Calculated properties

Formula & Symmetry & Theory & Remark & Result \\
\hline
tetragonal Tl2Ra3O5Cl2 & I4/mmm, No. 139 & DFT-r2SCAN & metallic, and in good metals electrons carry most of the heat & Pugh's ratio B/G 2.46; longitudinal speed of sound 3.51 km/s; transverse speed of sound 1.80 km/s; average acoustic velocity 2.02 km/s; Θ_D 217 K; κ_L,min 0.52 W/(m·K) \\
C6N3S2F4 & C2/c & r²SCAN+rVV10 & - & average atomic basin volume of carbon from Bader analysis 7.1 Å³; average atomic basin volume of nitrogen from Bader analysis 15.5 Å³; average atomic basin volume of sulfur from Bader analysis 22.0 Å³; average atomic basin volume of fluorine from Bader analysis 14.1 Å³ \\
tetragonal CoMnCrO4 & P4122, No. 91 & r²SCAN+U & - & onset of opposite-spin states below the top of the valence band 1.59 eV; conduction band edge splitting ΔE_c between spin channels 1.71 eV \\
orthorhombic Pd5Pt2Zn & Pbam, No. 55 & DFT-r2SCAN & - & EFG tensor eigenvalue V_zz for Zn 0.68 ×10²¹ V/m²; EFG asymmetry parameter η at the Zn site 0.30; magnitude of the Zn quadrupole coupling constant 2.00 MHz; max. NQR freq. (Zn) 0.591 MHz \\